First-principles data

Q: What does PBEsol+DMFT give for CrAu5 in Cmmm?
A: The largest local d moment surviving at long times in the paramagnet is 4.473 μB and the maximum equal-time d-shell moment is 4.537 μB.

Q: What does PBEsol+DMFT give for NiSnSb in Pmn21?
A: The largest local d moment surviving at long times in the paramagnet is 0.035 μB, the maximum equal-time d-shell moment is 0.967 μB and the ratio of the quasiparticle effective mass to the band mass is 1.073.